formula, space group, method, vibrational free energy F_vib at T = 50 K [meV per atom], vibrational free energy F_vib at T = 100 K [meV per atom], vibrational free energy F_vib at T = 200 K [meV per atom], vibrational free energy F_vib at T = 298 K [meV per atom], vibrational free energy F_vib at T = 600 K [meV per atom], vibrational free energy F_vib at T = 1000 K [meV per atom]
C₂₄H₂₀BCs, I4̄2m, r2SCAN+rVV10, 217, 216, 211, 203, 161, 70
LaIn3, Pm-3m, r2SCAN meta-GGA, 15, 7, -25, -68, -247, -544
CoO₄Sb₂, P4₂/m, r2SCAN+U, 58, 55, 42, 21, -80, -272
AgCu₂F₈Ru, P1̄, r2SCAN meta-GGA, 45, 42, 26, 1, -115, -327
ordered Mg₀.₇₅Zn₀.₂₅O, Cm, r2SCAN meta-GGA, 71, 70, 64, 50, -26, -183
Y2Ti2O5Te2, I4/mmm, r2SCAN+rVV10, 52, 49, 36, 14, -91, -288
Li₂MgSi, P4̄3m, r2SCAN meta-GGA, 48, 47, 36, 17, -83, -274
AlCrNiO₄, P4₁22, r2SCAN+U, 80, 79, 74, 63, -4, -147
Cu₃O₁₂V₄Y, C2/m, r2SCAN+U, 64, 63, 55, 40, -43, -209
Ti6C3N2, C2/m, r2SCAN meta-GGA, 79, 79, 74, 64, -3, -145
BaCs₂S₄Th, P2/m, r2SCAN+rVV10, 24, 17, -8, -45, -203, -471
C₄H₉CuNO₃, P2₁/c, r2SCAN+rVV10, 217, 216, 210, 201, 154, 56
Ruddlesden-Popper Al₂O₇Sm₂Sr, -, r2SCAN meta-GGA, 68, 66, 58, 42, -43, -210
AsBaF₇, P1̄, r2SCAN meta-GGA, 57, 53, 39, 16, -90, -288
B₂Co₂O₅, P1̄, r2SCAN+U, 98, 97, 91, 78, 8, -135
C2H2O4Pb, P212121, r2SCAN+rVV10, 142, 140, 128, 110, 27, -126
O₂RbY, R3̄m, r2SCAN meta-GGA, 46, 43, 29, 6, -105, -310
CsYZnSe3, Cmcm, r2SCAN+rVV10, 22, 16, -10, -47, -206, -476
Ba₃OSb₂, Pbam, r2SCAN+rVV10, 20, 13, -16, -56, -224, -506
Ca₂Hf₇O₁₆, R3̄, r2SCAN meta-GGA, 65, 63, 54, 37, -51, -223
SmMg2H7, P41212, r2SCAN meta-GGA, 140, 139, 133, 124, 74, -37
Ac₂Cl₂Ge, P3̄m1, r2SCAN+rVV10, 22, 16, -10, -48, -206, -476
O₉P₃Sc, Cc, r2SCAN meta-GGA, 100, 98, 91, 78, 8, -135
CaLa₂Te₄, I4̄2d, r2SCAN+rVV10, 18, 11, -19, -59, -229, -515
SrGaH5, Pnma, r2SCAN meta-GGA, 138, 136, 127, 113, 46, -88
BaO₃PdSr, C2/m, r2SCAN meta-GGA, 44, 41, 26, 2, -114, -325
MgSb₂Te₄, R3̄m, r2SCAN+rVV10, 18, 10, -20, -61, -233, -521
AlCsF₄, P6̄2m, r2SCAN meta-GGA, 55, 52, 37, 15, -92, -290
tongbaite (C₂Cr₃), -, r2SCAN meta-GGA, 71, 70, 64, 51, -24, -179
F₃O₂Re, P2₁/c, r2SCAN+rVV10, 69, 67, 54, 34, -63, -245
BLaS₃, P2₁/m, r2SCAN meta-GGA, 53, 50, 33, 8, -108, -317
Ge₂Na₂S₅, Cmcm, r2SCAN meta-GGA, 36, 32, 12, -17, -149, -383